Relaxed structures from a DFT study of Zn on Hf's site near the interface of amorphous HfO2 on amorphous InGa3Zn2O8

They can include metastable forms and reference structures, such as a clean host or a free molecule. Learned potentials proposed many of the starting structures, and made any amorphous part.

A periodic cell (Ga30Hf39In10O160Zn21), relaxed in r2SCAN:
260
Lattice="11 0 0 0 11 0 0 0 25.96" pbc="T T T"
O 8.202 1.179 0.035
Ga 0.848 4.82 0.187
O 5.78 8.807 0.307
O 0.703 1.247 0.381
Ga 1.713 9.25 0.446
O 4.133 0.038 0.623
O 0.593 7.804 0.61
O 4.465 5.689 0.677
O 10.106 5.699 0.849
O 3.313 8.361 0.858
Zn 4.737 1.863 1.019
In 9.745 2.38 1.122
O 7.821 9.752 1.4
Zn 7.112 7.868 1.619
Zn 7.348 0.679 1.744
O 1.73 5.441 1.712
O 7.205 5.865 1.727
Ga 4.633 9.632 1.838
In 9.878 9.768 1.88
O 1.029 10.231 1.92
Zn 5.688 4.606 2.044
Ga 1.429 1.224 2.121
O 3.14 2.011 2.211
O 6.096 2.665 2.16
Ga 0.311 6.814 2.257
O 0.545 2.918 2.396
In 3.344 6.748 2.43
O 9.514 7.73 2.447
O 9.365 0.783 2.469
Ga 8.892 5.436 2.543
O 8.798 3.582 2.561
Zn 2.65 3.824 2.681
O 5.164 7.934 2.826
O 5.863 0.007 2.895
O 1.61 7.81 3.148
O 3.488 10.076 3.317
O 4.209 4.939 3.357
O 10.575 5.618 3.515
Zn 4.107 0.921 3.628
Zn 7.411 2.775 3.613
Ga 1.706 9.623 3.666
Ga 0.239 3.982 3.896
O 1.214 0.657 4.018
O 10.133 9.699 4.236
O 8.153 6.011 4.258
Ga 6.762 10.608 4.447
In 10.082 0.831 4.484
In 8.98 7.919 4.489
O 1.954 4.149 4.595
Ga 5.369 7.833 4.656
O 7.033 8.829 4.66
O 7.991 0.999 4.9
O 3.396 6.888 4.913
O 10.291 2.923 5.058
O 6.57 3.545 5.12
O 3.746 1.836 5.239
Ga 3.48 5.046 5.159
Ga 7.18 5.181 5.531
O 1.688 9.357 5.54
O 5.847 6.415 5.706
O 5.91 0.19 5.974
In 1.918 1.24 5.973
Zn 5.041 2.86 6.16
Ga 2.735 8.028 6.169
O 4.551 8.689 6.348
Zn 10.889 9.403 6.289
O 9.73 7.864 6.436
O 10.845 0.376 6.535
Ga 7.474 1.115 6.744
Ga 10.475 3.359 6.826
O 4.071 4.494 6.845
Ga 4.73 10.388 7.096
O 1.114 2.659 7.307
O 10.528 5.107 7.347
O 7.919 5.212 7.257
O 3.035 0.048 7.404
Zn 5.657 7.266 7.384
O 6.316 2.312 7.571
O 9.1 2.295 7.575
Ga 9.137 6.595 7.602
O 2.004 7.458 7.746
O 8.327 10.75 7.764
Ga 9.976 0.556 8.22
Zn 0.928 5.89 8.283
O 7.376 7.669 8.257
In 7.715 3.611 8.642
O 5.753 10.432 8.622
O 0.343 9.945 8.67
Ga 4.255 4.696 8.762
Ga 7.429 9.457 8.842
O 4.548 6.671 8.874
Ga 2.167 10.381 8.885
Zn 1.8 2.683 9.019
Zn 5.471 1.549 9.181
O 3.798 2.921 9.192
O 10.197 6.938 9.192
Ga 2.843 7.423 9.462
O 6.056 4.658 9.605
O 2.361 5.526 9.631
O 3.438 9.21 9.563
Ga 10.71 8.73 9.945
O 1.991 0.814 9.998
O 9.91 1.063 10.043
O 7.177 2.097 10.09
O 8.952 9.374 10.117
In 6.346 6.702 10.167
O 8.884 4.218 10.434
O 6.418 8.908 10.507
O 1.3 7.926 10.606
Ga 9.561 5.937 10.67
Ga 4.833 9.942 10.652
O 4.856 0.762 10.819
O 1.153 3.195 10.758
Ga 8.323 1.013 11.025
Zn 0.491 0.534 11.126
In 3.33 2.071 11.228
O 8.16 6.921 11.205
Ga 1.857 4.855 11.405
Zn 7.193 3.558 11.493
O 3.558 4.103 11.743
O 10.992 5.401 11.686
Ga 7.962 8.888 11.666
O 5.077 6.764 11.844
O 0.108 9.723 11.919
In 10.249 3.252 12.009
O 7.777 10.757 12.246
O 4.402 9.428 12.367
O 8.326 2.202 12.516
Ga 4.762 5.153 12.545
Ga 1.13 8.171 12.503
O 10.97 1.421 12.807
O 2.13 6.471 12.836
O 2.818 1.108 13.001
O 6.309 4.262 12.972
Zn 5.654 8.173 13.135
O 1.292 3.832 13.318
O 7.538 8.354 13.347
O 10.578 7.474 13.404
Zn 10.378 10.588 13.452
Zn 3.447 10.359 13.648
O 9.698 4.321 13.825
Hf 0.287 5.601 13.856
Hf 7.458 0.921 14.106
Hf 1.511 2.051 14.145
O 2.065 8.765 14.118
O 4.409 5.377 14.414
Zn 8.922 7.588 14.395
O 5.739 2.147 14.687
Hf 3.238 7.069 14.67
O 9.004 10.789 14.768
Hf 5.887 4.147 15.032
O 4.96 8.087 14.966
O 0.686 0.172 15.072
O 1.792 5.721 15.329
O 6.177 10.726 15.283
O 8.465 2.24 15.373
O 2.933 2.492 15.568
O 3.381 10.664 15.566
O 7.485 5.148 15.676
O 10.268 5.942 15.669
O 0.183 2.65 15.785
Hf 9.301 4.153 15.869
O 8.011 7.986 16.031
Hf 9.991 0.988 16.125
Hf 4.633 1.121 16.105
Hf 1.544 9.644 16.169
Hf 6.243 8.95 16.398
O 2.744 7.735 16.588
O 0.11 8.146 16.56
O 5.524 3.962 17.011
Hf 0.925 6.313 16.991
Hf 1.859 3.099 17.233
O 10.45 10.41 17.32
O 10.991 4.411 17.494
O 5.609 7.199 17.534
Hf 9.272 8.558 17.545
O 5.95 1.207 17.636
O 8.47 4.15 17.823
Hf 6.971 5.659 17.805
O 7.67 9.806 17.836
O 3.527 1.982 17.938
O 2.304 10.076 17.904
O 9.417 1.624 17.972
O 2.33 4.916 18.003
O 5.08 9.654 18
O 1.012 1.771 18.447
Hf 3.748 8.096 18.411
O 8.615 6.823 18.457
Hf 5.383 2.875 18.806
Hf 10.001 3.343 18.928
O 1.496 7.361 18.883
Hf 10.101 0.112 19.288
Hf 2.717 0.53 19.316
Hf 6.45 10.908 19.251
O 6.104 4.868 19.398
O 10.178 8.889 19.368
O 3.834 6.502 19.691
O 6.988 2.14 19.843
O 4.673 0.895 19.999
Hf 1.845 5.6 19.965
O 0.696 3.907 20.141
O 3.244 9.344 20.076
O 0.907 10.791 20.163
O 8.321 10.785 20.222
Zn 9.493 6.73 20.257
O 4.26 3.418 20.418
O 9.042 4.626 20.378
O 9.915 1.884 20.48
Hf 0.96 8.757 20.524
O 6.153 9.618 20.886
O 2.384 1.691 21.09
O 0.356 6.698 21.086
Hf 4.798 5.266 21.157
O 8.243 7.543 21.436
Hf 7.678 3.082 21.504
Hf 0.567 2.322 21.55
O 9.514 4.174 21.687
O 2.675 5.512 21.742
Hf 4.363 9.004 21.838
Hf 8.158 9.511 21.827
O 10.371 9.49 21.837
Hf 4.229 1.982 22.021
O 6.751 4.832 21.979
O 5.268 7.106 21.976
O 2.244 8.342 22.12
O 4.253 10.92 22.472
O 6.238 2.08 22.567
O 4.314 3.972 22.902
Hf 7.118 6.687 22.908
Hf 1.564 6.665 23.079
O 0.463 0.915 23.177
O 8.657 2.504 23.227
O 0.6 3.434 23.165
O 7.046 8.659 23.459
O 8.741 10.512 23.529
Hf 10.789 10.079 23.746
O 8.86 6.046 23.841
O 0.199 8.069 23.833
Hf 9.674 4.195 23.945
O 4.231 8.855 23.948
O 3.234 1.645 23.987
O 3.084 6.341 24.365
O 0.332 5.676 24.509
O 5.874 6.04 24.526
Hf 7.076 2.097 24.571
Hf 4.018 10.79 24.551
O 6.131 0.176 24.728
Hf 1.34 2.083 24.67
Hf 4.134 4.452 24.826
O 1.87 10.207 24.845
O 8.047 3.874 25.212
Hf 7.625 9.72 25.214
Hf 10.042 7.273 25.336
O 5.376 2.96 25.415
Hf 4.571 7.442 25.358
O 10.708 3.369 25.521
O 2.35 3.764 25.482
O 9.84 9.517 25.564
O 8.078 7.619 25.711
Zn 7.409 5.601 25.764

A periodic cell (Ga30Hf39In10O160Zn21, charge -1, net moment 1 μB), relaxed in r2SCAN:
260
Lattice="11 0 0 0 11 0 0 0 25.96" pbc="T T T"
Ga 0.897 4.864 0.194
O 0.749 1.26 0.334
O 5.804 8.823 0.335
Ga 1.745 9.267 0.462
O 4.149 0.046 0.631
O 0.577 7.857 0.642
O 4.495 5.699 0.703
O 10.139 5.719 0.836
O 3.33 8.361 0.881
Zn 4.774 1.868 1.009
In 9.737 2.416 1.116
O 7.845 9.79 1.38
Zn 7.17 7.89 1.593
Zn 7.357 0.718 1.703
O 1.758 5.47 1.727
O 7.221 5.879 1.73
Ga 4.641 9.642 1.855
In 9.893 9.784 1.864
O 1.047 10.273 1.907
Zn 5.704 4.613 2.043
Ga 1.45 1.232 2.089
O 6.158 2.662 2.137
O 3.164 2.021 2.194
Ga 0.327 6.83 2.26
O 0.561 2.92 2.368
O 9.473 7.707 2.44
O 9.364 0.822 2.462
In 3.363 6.768 2.481
O 8.843 3.636 2.578
Ga 8.907 5.5 2.562
Zn 2.662 3.827 2.674
O 5.862 0.011 2.873
O 5.175 7.951 2.856
O 1.605 7.838 3.155
O 3.46 10.078 3.323
O 4.222 4.918 3.364
O 10.605 5.633 3.521
Zn 4.087 0.908 3.63
Zn 7.461 2.793 3.607
Ga 1.647 9.648 3.695
Ga 0.227 3.971 3.87
O 1.234 0.684 4.026
O 10.235 9.699 4.109
O 8.191 6.055 4.294
Ga 6.777 10.618 4.41
In 10.104 0.8 4.489
In 9.068 7.959 4.509
O 1.946 4.11 4.584
Ga 5.448 7.855 4.664
O 7.099 8.851 4.656
O 8.011 0.986 4.897
O 3.364 6.843 4.903
O 10.29 2.912 5.045
O 6.602 3.557 5.107
O 3.76 1.855 5.23
Ga 3.463 5.014 5.157
Ga 7.205 5.194 5.532
O 1.68 9.342 5.57
O 5.852 6.412 5.699
O 5.896 0.184 5.929
In 1.931 1.274 5.975
Zn 5.063 2.877 6.139
Ga 2.744 8.001 6.147
O 4.565 8.672 6.317
O 9.761 7.9 6.47
O 10.848 0.363 6.552
Zn 0.01 9.367 6.571
Ga 7.445 1.09 6.725
Ga 10.472 3.387 6.805
O 4.071 4.486 6.842
Ga 4.732 10.375 7.067
O 1.106 2.678 7.299
O 10.532 5.135 7.312
O 7.925 5.211 7.263
O 3.041 0.04 7.39
Zn 5.651 7.24 7.388
O 6.313 2.301 7.551
O 9.102 2.321 7.564
Ga 9.125 6.616 7.615
O 2.011 7.451 7.737
O 8.321 10.753 7.748
Ga 9.935 0.62 8.195
O 7.386 7.664 8.225
Zn 0.918 5.89 8.295
In 7.696 3.605 8.642
O 0.378 9.86 8.643
O 5.767 10.426 8.578
Ga 4.221 4.674 8.768
Ga 7.429 9.444 8.831
O 4.538 6.659 8.868
Ga 2.19 10.36 8.88
Zn 1.78 2.676 9.02
Zn 5.453 1.527 9.159
O 3.78 2.89 9.175
O 10.196 6.922 9.206
Ga 2.84 7.405 9.463
O 6.027 4.639 9.584
O 2.358 5.494 9.62
O 3.451 9.192 9.571
O 1.964 0.795 9.971
O 9.893 1.027 10.024
Ga 10.715 8.723 9.993
O 7.162 2.07 10.066
O 8.938 9.353 10.111
In 6.318 6.672 10.175
O 8.856 4.194 10.429
O 6.403 8.877 10.473
O 1.318 7.881 10.611
Ga 9.544 5.908 10.674
Ga 4.834 9.914 10.683
O 4.828 0.735 10.785
O 1.128 3.171 10.751
Ga 8.3 0.98 11.012
Zn 0.479 0.514 11.115
In 3.309 2.041 11.225
O 8.136 6.896 11.179
Ga 1.826 4.828 11.427
Zn 7.173 3.518 11.496
O 3.534 4.076 11.714
O 10.964 5.369 11.69
Ga 7.935 8.855 11.663
O 5.059 6.75 11.849
O 0.096 9.671 11.871
In 10.228 3.22 12.029
O 7.7 10.725 12.207
O 4.457 9.425 12.401
O 8.305 2.163 12.495
Ga 4.701 5.146 12.546
Ga 1.133 8.108 12.511
O 10.955 1.375 12.779
O 2.11 6.407 12.846
O 6.229 4.202 12.944
O 2.798 1.049 12.978
Zn 5.654 8.124 13.194
O 1.265 3.79 13.313
O 7.552 8.307 13.346
O 10.572 7.445 13.397
Zn 10.403 10.532 13.447
Zn 3.429 10.305 13.664
O 9.672 4.264 13.827
Hf 0.25 5.563 13.889
Hf 7.411 0.851 14.093
Hf 1.498 2.004 14.142
O 2.069 8.72 14.098
O 4.337 5.324 14.409
Zn 8.946 7.596 14.457
O 5.672 2.067 14.664
Hf 3.179 7.02 14.742
O 8.978 10.756 14.71
O 0.654 0.096 15.02
Hf 5.802 4.064 14.995
O 4.934 8.025 14.992
O 6.165 10.665 15.298
O 8.391 2.189 15.357
O 1.683 5.713 15.379
O 2.893 2.458 15.58
O 7.376 5.073 15.623
O 3.343 10.632 15.573
O 0.169 2.535 15.725
O 10.148 5.911 15.65
Hf 9.227 4.101 15.874
Hf 9.941 0.945 16.104
Hf 4.598 1.071 16.124
O 8.051 8 16.079
Hf 1.505 9.616 16.189
Hf 6.263 8.913 16.448
O 0.076 8.151 16.492
O 2.697 7.752 16.613
O 5.414 3.91 16.992
Hf 0.73 6.292 17.101
Hf 1.767 3.062 17.238
O 10.426 10.4 17.298
O 10.916 4.218 17.391
O 5.489 7.167 17.497
O 5.941 1.179 17.626
Hf 6.756 5.559 17.744
Hf 9.331 8.407 17.69
O 8.385 4.248 17.793
O 9.421 1.7 17.936
O 3.502 1.954 17.942
O 7.655 9.744 17.898
O 2.266 10.061 17.933
O 5.057 9.65 18.004
O 2.174 4.918 18.05
Hf 3.687 8.118 18.424
O 1.033 1.691 18.476
O 10.181 6.575 18.481
O 8.015 6.982 18.61
Hf 5.307 2.809 18.817
Hf 9.879 3.465 18.994
O 1.582 7.482 18.973
Hf 10.147 0.189 19.242
Hf 6.495 10.89 19.243
Hf 2.73 0.501 19.339
O 6.029 4.776 19.406
O 10.194 9.068 19.425
O 3.82 6.49 19.696
O 6.978 2.135 19.802
O 4.692 0.912 20.004
Hf 1.798 5.66 20.002
O 3.272 9.406 20.106
O 0.641 3.947 20.175
O 8.359 10.839 20.226
Zn 9.424 6.429 20.34
O 0.909 10.857 20.261
O 9.921 1.929 20.474
O 4.252 3.408 20.467
O 8.969 4.492 20.511
Hf 0.94 8.798 20.556
O 6.191 9.631 20.889
O 2.429 1.696 21.104
Hf 4.756 5.288 21.157
O 0.399 6.744 21.203
Hf 7.611 3.222 21.363
O 8.306 7.546 21.441
Hf 0.598 2.279 21.494
O 2.678 5.519 21.76
Hf 4.396 9.04 21.84
Hf 8.225 9.536 21.798
O 10.384 9.49 21.911
Hf 4.254 1.998 22.041
O 6.687 4.911 21.982
O 5.268 7.141 21.983
O 2.287 8.401 22.153
O 4.29 10.945 22.501
O 6.256 2.113 22.571
O 4.311 3.987 22.928
Hf 7.123 6.736 22.886
O 8.695 2.796 23.022
O 0.514 3.466 23.085
Hf 1.599 6.729 23.076
O 0.484 0.946 23.189
O 7.089 8.706 23.446
O 8.751 10.593 23.52
O 8.902 6.042 23.774
Hf 10.806 10.118 23.774
O 0.244 8.111 23.88
O 3.24 1.665 24.008
Hf 9.734 4.232 24.008
O 4.281 8.874 23.972
O 3.131 6.356 24.38
Hf 7.096 2.145 24.505
O 0.379 5.711 24.521
O 5.911 6.059 24.542
Hf 1.352 2.135 24.646
Hf 4.018 10.804 24.561
O 6.152 0.227 24.744
Hf 4.165 4.484 24.829
O 1.907 10.2 24.851
Hf 7.641 9.773 25.186
O 8.107 3.858 25.255
Hf 10.066 7.297 25.331
O 5.431 2.974 25.398
Hf 4.601 7.457 25.378
O 10.759 3.399 25.548
O 2.374 3.801 25.472
O 9.836 9.545 25.559
O 8.1 7.621 25.684
Zn 7.434 5.602 25.764
O 8.242 1.208 25.939

A periodic cell (Ga30Hf39In10O160Zn21, charge +2), relaxed in HSE06:
260
Lattice="11 0 0 0 11 0 0 0 25.96" pbc="T T T"
Ga 0.852 4.761 0.164
O 0.585 1.23 0.403
Ga 1.757 9.237 0.541
O 0.63 7.796 0.618
O 4.438 5.681 0.712
O 4.256 10.928 0.662
O 10.191 5.724 0.858
O 3.433 8.404 0.898
Zn 4.691 1.833 1.037
In 9.669 2.383 1.118
O 7.64 9.84 1.344
O 7.17 5.824 1.639
O 1.763 5.409 1.671
Zn 7.222 0.75 1.764
Zn 7.051 7.892 1.801
In 9.712 9.767 1.855
O 0.914 10.217 1.906
Ga 1.329 1.216 2.142
O 6.16 2.573 2.143
Zn 5.663 4.545 2.061
Ga 4.449 9.719 2.102
O 3.079 1.959 2.196
Ga 0.414 6.698 2.199
O 9.097 7.718 2.325
O 0.507 2.949 2.381
In 3.38 6.719 2.449
O 9.257 0.802 2.479
Ga 8.838 5.521 2.535
O 8.809 3.649 2.559
Zn 2.594 3.783 2.706
O 5.169 8.026 2.848
O 5.708 0.001 3.01
O 1.61 7.79 3.085
O 4.187 4.896 3.36
O 3.249 10.113 3.435
O 10.53 5.703 3.497
Zn 7.46 2.81 3.647
Zn 3.965 0.941 3.729
Ga 1.42 9.587 3.711
Ga 0.138 4.009 3.873
O 1.103 0.691 4.038
O 10.217 9.622 4.006
O 8.104 6.036 4.256
In 10.018 0.772 4.502
In 9.001 7.921 4.479
Ga 6.693 10.625 4.503
O 1.865 4.237 4.552
Ga 5.384 7.858 4.699
O 7.045 8.858 4.663
O 7.955 0.973 4.935
O 3.41 6.901 4.865
O 10.229 2.928 5.043
O 6.534 3.564 5.107
Ga 3.413 5.055 5.152
O 3.622 1.925 5.284
Ga 7.155 5.191 5.545
O 1.551 9.275 5.56
O 5.842 6.439 5.727
O 5.827 0.241 5.996
In 1.824 1.239 6.002
Ga 2.719 8.031 6.125
Zn 4.992 2.898 6.179
O 4.524 8.709 6.322
O 9.679 7.895 6.436
O 10.749 0.331 6.532
Zn 10.954 9.328 6.653
Ga 7.399 1.143 6.767
Ga 10.409 3.4 6.803
O 4.016 4.542 6.833
Ga 4.675 10.395 7.116
O 0.993 2.615 7.336
O 10.508 5.144 7.299
O 7.909 5.212 7.254
O 2.96 0.016 7.372
Zn 5.626 7.271 7.41
O 9.035 2.341 7.566
O 6.271 2.354 7.588
Ga 9.099 6.613 7.605
O 1.999 7.46 7.71
O 8.257 10.796 7.784
Ga 9.882 0.659 8.192
Zn 0.897 5.916 8.263
O 7.356 7.683 8.253
O 0.351 9.88 8.64
O 5.708 10.43 8.621
In 7.665 3.65 8.672
Ga 4.211 4.734 8.763
Ga 7.399 9.466 8.838
O 4.513 6.703 8.892
Ga 2.146 10.399 8.904
Zn 1.757 2.713 9.021
Zn 5.437 1.612 9.207
O 3.744 2.964 9.18
O 10.168 6.936 9.189
Ga 2.807 7.447 9.441
O 6.014 4.708 9.569
O 2.325 5.552 9.617
O 3.404 9.227 9.566
O 1.935 0.837 9.987
O 9.886 1.063 10.018
Ga 10.684 8.725 9.955
O 7.151 2.141 10.122
O 8.942 9.391 10.101
In 6.326 6.722 10.181
O 8.867 4.236 10.44
O 6.409 8.929 10.49
O 1.271 7.933 10.606
Ga 4.82 9.967 10.623
Ga 9.541 5.945 10.685
O 4.777 0.784 10.786
O 1.134 3.229 10.776
Ga 8.318 1.059 11.026
Zn 0.449 0.543 11.13
In 3.276 2.102 11.22
O 8.146 6.951 11.19
Ga 1.838 4.902 11.396
Zn 7.256 3.582 11.554
Ga 7.949 8.938 11.638
O 3.525 4.123 11.733
O 10.965 5.416 11.718
O 5.09 6.752 11.865
O 0.085 9.727 11.93
In 10.288 3.28 12.065
O 7.75 10.812 12.237
O 4.426 9.446 12.338
O 8.4 2.223 12.527
Ga 4.762 5.131 12.53
Ga 1.114 8.179 12.501
O 0.023 1.437 12.834
O 2.113 6.481 12.815
O 2.836 1.152 13.009
O 6.284 4.232 12.994
Zn 5.667 8.191 13.113
O 7.543 8.425 13.314
O 1.269 3.844 13.356
O 10.602 7.487 13.461
Zn 10.448 10.623 13.498
Zn 3.487 10.408 13.597
O 9.678 4.363 13.867
Hf 0.296 5.612 13.904
Hf 7.503 0.915 14.118
O 2.098 8.791 14.077
Hf 1.547 2.079 14.184
O 4.386 5.363 14.392
Zn 8.925 7.699 14.355
Hf 3.255 7.067 14.607
O 5.801 2.141 14.721
O 9.055 10.841 14.79
O 4.978 8.074 14.94
O 0.708 0.201 15.141
Hf 5.837 4.141 15.05
O 1.825 5.778 15.316
O 6.223 10.729 15.301
O 8.516 2.265 15.416
O 3.449 10.669 15.543
O 3.02 2.48 15.576
O 7.429 5.17 15.686
O 10.342 5.907 15.767
O 0.288 2.669 15.874
Hf 9.208 4.211 15.862
O 8.018 8.02 16.002
Hf 4.722 1.105 16.136
Hf 1.677 9.666 16.101
Hf 10.021 1.048 16.187
Hf 6.223 8.932 16.392
O 0.135 8.262 16.537
O 2.777 7.769 16.55
O 5.519 3.94 17.029
Hf 1.008 6.498 16.973
Hf 1.977 3.033 17.267
O 10.248 10.462 17.404
O 0.012 4.255 17.526
O 5.552 7.226 17.531
Hf 9.231 8.585 17.546
O 6.046 1.205 17.674
Hf 6.918 5.696 17.84
O 3.628 1.923 17.937
O 8.466 4.247 17.865
O 7.597 9.745 17.855
O 2.295 10.045 17.91
O 2.35 4.872 17.998
O 5.042 9.694 17.994
O 9.515 1.738 18.05
O 10.873 5.409 18.417
Hf 3.731 8.107 18.431
O 1.169 1.679 18.474
O 8.428 6.936 18.499
Hf 5.431 2.865 18.83
O 1.612 7.452 18.871
Hf 9.899 3.432 19.1
Hf 6.422 10.852 19.244
Hf 10.073 0.147 19.327
Hf 2.74 0.494 19.315
O 6.049 4.89 19.415
O 10.201 8.853 19.377
O 3.802 6.502 19.718
O 7.05 2.22 19.879
Hf 1.763 5.569 19.89
O 4.723 0.884 20.029
O 3.246 9.37 20.106
O 0.668 3.808 20.246
Zn 9.471 6.839 20.191
O 0.866 10.811 20.226
O 8.304 10.75 20.216
O 4.277 3.38 20.427
O 8.925 4.701 20.534
Hf 0.993 8.755 20.492
O 9.847 1.943 20.585
O 6.151 9.57 20.929
O 0.366 6.74 21.033
O 2.425 1.618 21.107
Hf 4.727 5.249 21.135
O 8.258 7.486 21.514
Hf 0.6 2.189 21.559
Hf 7.643 3.115 21.562
O 2.607 5.45 21.692
Hf 8.134 9.47 21.833
O 9.298 4.573 21.899
Hf 4.35 8.99 21.871
O 10.338 9.444 21.873
Hf 4.231 1.946 22.017
O 6.639 4.819 22.015
O 5.244 7.09 22.03
O 2.266 8.318 22.12
O 4.22 10.889 22.523
O 6.228 2.074 22.593
O 4.228 3.902 22.893
Hf 7.059 6.646 22.905
Hf 1.608 6.635 23.021
O 0.466 0.807 23.213
O 8.639 2.505 23.237
O 0.501 3.317 23.169
O 7.125 8.616 23.498
O 8.707 10.548 23.511
Hf 10.693 10.03 23.73
O 0.257 8.049 23.865
O 3.173 1.618 24.031
Hf 9.642 4.171 23.954
O 4.244 8.837 24.012
O 8.637 6.137 24.296
O 3.09 6.288 24.34
O 0.303 5.636 24.438
O 5.791 5.878 24.496
Hf 7.044 2.077 24.564
Hf 3.904 10.764 24.572
O 6.041 0.191 24.697
Hf 1.274 2.038 24.691
Hf 4.094 4.406 24.782
O 1.872 10.197 24.947
Hf 7.484 9.859 25.175
O 8.075 3.745 25.275
Hf 10.157 7.214 25.312
O 5.356 2.949 25.449
Hf 4.599 7.378 25.379
O 10.666 3.362 25.527
O 2.301 3.722 25.467
O 9.571 9.215 25.52
Zn 7.233 5.375 25.75
O 8.164 1.078 25.934
O 6.308 8.25 25.93
